Simulation summary

compound & symmetry & system & method & remark & step formation energy E$_{step}$ per unit cell along the step [meV] & step line energy [meV/Å] \\
\hline
platinum (Pt) & Fm$\bar{3}$m, No. 225 & step along [010] on the (100) surface, no reconstruction, monolayer-high, from the (301) vicinal surface with 5.9 Å wide terraces & r²SCAN+rVV10 on rescaled PBEsol geometries & this method missed its lab check & 270 & 68.6 \\
cobalt (Co) & Fm$\bar{3}$m, No. 225 & A step (close-packed, with a square microfacet) on the (111) surface, no reconstruction, monolayer-high, from the (112) vicinal surface with 5.7 Å wide terraces & LDA on rescaled PBEsol geometries & the same calculation in r2SCAN+rVV10 missed its lab check & 559 & 230.7 \\
nickel (Ni) & Fm$\bar{3}$m, No. 225 & B step (close-packed, with a triangular microfacet) on the (111) surface, no reconstruction, monolayer-high, from the (553) vicinal surface with 9.2 Å wide terraces & r²SCAN+rVV10 on rescaled PBEsol geometries & this method missed its lab check & 422 & 172.1 \\